* In5RhNd (P4/mmm): r2SCAN absorptive part ε_2 of the interband dielectric function averaged from 800 to 2500 nm 28
* Ru2Ca2GeSi (P4mm): r2SCAN absorptive part ε_2 of the interband dielectric function averaged from 800 to 2500 nm 21
* TaCaB4 (P6/mmm): r2SCAN absorptive part ε_2 of the interband dielectric function averaged from 800 to 2500 nm 12
* CrFe2Co (P4/mmm): r2SCAN absorptive part ε_2 of the interband dielectric function averaged from 800 to 2500 nm 24